Computed values

In₇P₂As₄Sb (#160), neutral In vacancy (V_{In}) (site 1 of 7), 42-atom cell by PBEsol (remark: doubtful: it relaxed to a cell whose proportions differ from the given one's by over 8%) -> net magnetic moment of the simulation cell (spin only) 0.778 Bohr magnetons, maximum local spin moment 0.152 Bohr magnetons
ordered WS₀.₅Se₁.₅ (#25), Sb atom occupying a Se lattice site (Sb_{Se}) (site 1 of 3), 1 in 12 by HSE06+D3(BJ) (remark: doubtful) -> net magnetic moment of the simulation cell (spin only) 0.500 Bohr magnetons, maximum local spin moment 0.075 Bohr magnetons
Mg₂CuInS₄ (#121), Bi atom occupying a S lattice site (Bi_{S}), 1 in 16 by r2SCAN -> net magnetic moment of the simulation cell (spin only) 1 Bohr magnetons, maximum local spin moment 0.222 Bohr magnetons
Mg₃S₂Se (#9), neutral Mg vacancy (V_{Mg}) (site 2 of 3), 72-atom cell by r2SCAN+D3(BJ) -> net magnetic moment of the simulation cell (spin only) 2 Bohr magnetons, maximum local spin moment 0.508 Bohr magnetons